Simulation summary

At the r2SCAN level, TaNiRhZn [F$\bar{4}$3m, #216] shows an electron occupation of the 3d subshell per zinc atom of 9.9 and a band center ε_3d − E$_F$ of occupied Zn states of -7.46 eV. At the r²SCAN+rVV10 level, Tl$_2$HgSiS$_4$ [I$\bar{4}$2m, #121] shows an electron occupation of the 6s subshell per thallium atom of 1.8, an occupied Tl 6s band center relative to the valence band maximum of -4.15 eV, an electron occupation of the 6p subshell per thallium atom of 1.0, an electron occupation of the 5d subshell per mercury atom of 9.9, an occupied Hg 5d band center relative to the valence band maximum of -6.46 eV and an electron occupation of the 3p subshell per silicon atom of 2.2. At the r²SCAN+rVV10 level, C$_{14}$H$_{10}$Br$_2$N$_2$ [P2$_1$/c, #14] shows an electron occupation of the 2p subshell per carbon atom of 2.8, an occupied C 2p band center relative to the valence band maximum of -4.88 eV, an electron occupation of the 1s subshell per hydrogen atom of 0.7, an occupied H 1s band center relative to the valence band maximum of -5.89 eV, an electron occupation of the 2p subshell per nitrogen atom of 3.3 and an occupied N 2p band center relative to the valence band maximum of -3.73 eV. At the r²SCAN+rVV10 level, VO(S$_2$O$_7$)(SO$_4$) [P$\bar{1}$, #2] shows an electron occupation of the 3d subshell per vanadium atom of 2.9, an occupied V 3d band center relative to the valence band maximum of -3.88 eV, an electron occupation of the 3p subshell per sulfur atom of 1.3, an occupied S 3p band center relative to the valence band maximum of -6.46 eV, an electron occupation of the 2p subshell per oxygen atom of 4.7 and an occupied O 2p band center relative to the valence band maximum of -3.27 eV. According to r²SCAN+rVV10, C10H12O4 [P21] has an electron occupation of the 2p subshell per carbon atom of 2.7, an occupied C 2p band center relative to the valence band maximum of -4.14 eV, an electron occupation of the 1s subshell per hydrogen atom of 0.7, an occupied H 1s band center relative to the valence band maximum of -4.24 eV, an electron occupation of the 2p subshell per oxygen atom of 4.5 and an occupied O 2p band center relative to the valence band maximum of -3.11 eV. According to r2SCAN, Sc3Pd12Sn [P4/mmm] has an electron occupation of the 3d subshell per scandium atom of 1.7, a band center ε_3d − E$_F$ of occupied Sc states of -2.55 eV, an electron occupation of the 4d subshell per palladium atom of 9.3, a band center ε_4d − E$_F$ of occupied Pd states of -2.71 eV, an electron occupation of the 5s subshell per tin atom of 1.4 and a band center ε_5s − E$_F$ of occupied Sn states of -7.45 eV. According to r²SCAN+rVV10, C32H26Mn2N4O10 [P-1] has an electron occupation of the 2p subshell per carbon atom of 2.5, an occupied C 2p band center relative to the valence band maximum of -6.25 eV, an electron occupation of the 2p subshell per oxygen atom of 4.8 and an occupied O 2p band center relative to the valence band maximum of -4.69 eV. At the r2SCAN level, Ce$_3$Al [P2$_1$/m, #11] shows an electron occupation of the 5d subshell per cerium atom of 2.4, a band center ε_5d − E$_F$ of occupied Ce states of -1.43 eV, an electron occupation of the 4f subshell per cerium atom of 1.1, a band center ε_4f − E$_F$ of occupied Ce states of -0.47 eV, an electron occupation of the 3p subshell per aluminum atom of 1.8 and a band center ε_3p − E$_F$ of occupied Al states of -1.52 eV.